First-principles data

At the r²SCAN+rVV10 level, CH4 adsorbate on Si–H-functionalized α-cristobalite SiO2(101) (Si–H: 4.9 nm⁻²) (molecular adsorbate, areal density 0.61 nm⁻²) shows a shortest adsorbate-surface H(ads)···O(surf) contact (non-bonded) of 2.74 Å and a largest change in C-H bond length on adsorption of 0.001 Å. At the HSE06 on r²SCAN geometries level, AlP (F-43m) with Si on 3.12% of the P sites (7.6×10²⁰ cm⁻³) (periodic array of neutral dopants, at the undoped r2SCAN lattice, site symmetry -43m, no spin-orbit coupling) (remark: not checked against measurements; another form is close in energy, and other methods may prefer it; its carriers are neither clearly free nor bound; the valence band edge is ill-defined) shows a calculated average minority-spin in-gap impurity band energy relative to the VBM of 0.38 eV, a calculated E_bottom(in-gap impurity band, minority spin) − E_VBM of 0.20 eV, a calculated energy above Ev of the top of the minority-spin impurity band in the band gap of 0.46 eV, an occupancy of the minority-spin in-gap impurity band of 50 %, a Si-projected weight of the in-gap impurity band (minority spin) of 22 % and a weight of the minority-spin in-gap impurity band on the neighbors of Si of 16 %. According to r2SCAN, an In atom (neighbours O at 2.04, 2.07, 2.09, 2.26 and 2.29 Å; nearest metal Ga at 3.09 Å; 2.31 Å from the defect) at an O vacancy (charge +2; the missing O was bonded to 2 In and 2 Ga; nearest metals Ga at 2.3 Å, In at 2.3 Å, Ga at 2.4 Å, In at 2.6 Å and Ga at 3.4 Å) in indium gallium oxide (amorphous, 3 In per 1 Ga) (remark: such values missed their lab check, which had only other elements; a learned potential made the glass; includes a lasting rearrangement of the glass) has an indium-115 quadrupolar coupling C_Q of -288 MHz and a ηQ of 0.54. At the RPBE on r²SCAN+rVV10 geometries level, the Ru(0001)/w-Al0.67Sc0.33N(0001)/Ru(0001) junction in short circuit (8 cation planes thick, ordered alloy with zigzag chains of the rarer cation, hcp Ru strained to fit the film, abrupt single-domain model, with 1/3 N added for each outermost cation at its top interface) (remark: not checked against measurements; such voltages were far off in lab checks, mostly with the wrong sign) shows a built-in voltage Vbi (top minus bottom electron barrier, D = 0) of 0.37 V. According to r2SCAN, cleavage on the (10-14) plane of AlN (space group P63mc) (wurtzite structure, cut between atomic planes 0.38 Å apart, with Al outermost on both sides) has a maximum local magnetic moment at a rigid opening of 1.9 Å of 0.37 Bohr magnetons, a maximum local magnetic moment at a rigid opening of 2.6 Å of 0.48 Bohr magnetons and a maximum local magnetic moment at a rigid opening of 3.6 Å of 0.56 Bohr magnetons. According to DD-RSH-CAM, interstitial Zn in Al4Sb3As (space group P-43m) (an ordered alloy) (remark: a lower state may be missing; spin-orbit coupling matters here, and is left out; this method missed its lab check) has a (1+/0) thermodynamic transition level above the valence band edge of 0.81 eV and a (1+/0) thermodynamic transition level below the conduction band edge of 0.66 eV. According to r2SCAN, an excess fluorine atom in a-TaC (average over simulation cells, zero-point energy not included) (remark: not checked against measurements; a site's energy may be too low, if the glass itself settled; a most stable site has a host atom moved to another place, and a lower one may have been missed; an unconverged hop may be higher; leaves out a cell with no converged saddle; for H in metallic glasses such barriers are mostly above the measured ones; a learned potential made the glass) has an activation barrier for diffusion of 3.30 eV. According to r²SCAN+rVV10 on rescaled PBEsol geometries, the step along [1-12] on the (110) surface of Ir (space group Fm-3m, cubic) (obtained from the unreconstructed stepped (13 11 -1) surface with single-layer steps and 13.3 Å terraces) (remark: this method missed its lab check; not converged with the slab's thickness or the k-mesh) has a step formation energy E_step per unit cell along the step of 234 meV and a formation energy per unit length of step edge of 49.7 meV/Å.